amorphous InGaZnO4, Zn atom (bonded to 4 O; 3.83 Å from the defect) at interstitial H (charge +1; as a hydroxyl; nearest metals Zn at 2.3 Å, Ga at 2.5 Å, Zn at 2.6 Å, Ga at 2.7 Å and Zn at 3.4 Å) | r2SCAN (remark: such values missed their lab check; a learned potential made the glass) | quadrupole coupling C_Q of ⁶⁷Zn: 30.1 MHz | field-gradient asymmetry η: 0.55